{"compound": "PdCuSn4", "space_group": "P4/mmm, no. 123", "system": "using the PdAgSn4 cell parameters", "method": "DFT (r2SCAN)", "elastic constant C33 [GPa]": 75.51, "elastic constant C44 [GPa]": 10.73, "Poisson's ratio (Hill average)": 0.385, "longitudinal speed of sound in a polycrystal [km/s]": 3.147, "transverse speed of sound in a polycrystal [km/s]": 1.363, "elastic Debye temperature [K]": 158.8}
{"compound": "MgSn2P2", "space_group": "R-3m", "method": "DFT (r2SCAN)", "elastic constant C33 [GPa]": 74.95, "elastic constant C44 [GPa]": 36.12, "Poisson's ratio (Hill average)": 0.252, "longitudinal speed of sound in a polycrystal [km/s]": 4.493, "transverse speed of sound in a polycrystal [km/s]": 2.586, "elastic Debye temperature [K]": 303.5}
{"compound": "hexagonal diamond Si", "method": "DFT (r2SCAN)", "elastic constant C33 [GPa]": 228.4, "elastic constant C44 [GPa]": 54.11, "Poisson's ratio (Hill average)": 0.215, "Vickers hardness (empirical estimate) [GPa]": 10.34, "longitudinal speed of sound in a polycrystal [km/s]": 9.021, "transverse speed of sound in a polycrystal [km/s]": 5.434, "experiment": "Si (Fd-3m): microindentation hardness = 1150 kgf/mm², longitudinal speed of sound = 8429 m/s; Si (diamond, Fd-3m): transverse speed of sound = 5845 m/s (298 K); Si (phase not stated): Poisson's ratio = 0.22 (isotropic average)"}
{"compound": "SrPbCr2O8", "space_group": "I-4m2", "method": "CAM-B3LYP+SOC", "elastic constant C33 [GPa]": 177.8, "elastic constant C44 [GPa]": 18.68, "Poisson's ratio (Hill average)": 0.366, "longitudinal speed of sound in a polycrystal [km/s]": 4.386, "transverse speed of sound in a polycrystal [km/s]": 2.017, "elastic Debye temperature [K]": 270.2}
{"compound": "KLuTe2", "space_group": "R-3m, no. 166", "method": "DFT (PBEsol)", "elastic constant C33 [GPa]": 50.51, "elastic constant C44 [GPa]": 20.92, "Poisson's ratio (Hill average)": 0.241, "longitudinal speed of sound in a polycrystal [km/s]": 3.120, "transverse speed of sound in a polycrystal [km/s]": 1.823, "elastic Debye temperature [K]": 187.3}
{"compound": "ZnGa2GeN4", "space_group": "I-42m, no. 121", "method": "DFT (PBEsol)", "elastic constant C33 [GPa]": 264.9, "elastic constant C44 [GPa]": 148.6, "Poisson's ratio (Hill average)": 0.267, "longitudinal speed of sound in a polycrystal [km/s]": 7.271, "transverse speed of sound in a polycrystal [km/s]": 4.102, "elastic Debye temperature [K]": 604.9}
{"compound": "KCdN3O6", "space_group": "R3, no. 146", "method": "DFT (r2SCAN)", "elastic constant C33 [GPa]": 46.21, "elastic constant C44 [GPa]": 20.80, "Poisson's ratio (Hill average)": 0.339, "longitudinal speed of sound in a polycrystal [km/s]": 4.079, "transverse speed of sound in a polycrystal [km/s]": 2.015, "elastic Debye temperature [K]": 281.8}
{"compound": "Ta4Ru2NiAl9", "space_group": "P4mm, no. 99", "method": "DFT (r2SCAN)", "elastic constant C33 [GPa]": 212.2, "elastic constant C44 [GPa]": 94.63, "Poisson's ratio (Hill average)": 0.314, "longitudinal speed of sound in a polycrystal [km/s]": 5.573, "transverse speed of sound in a polycrystal [km/s]": 2.903, "elastic Debye temperature [K]": 391.1}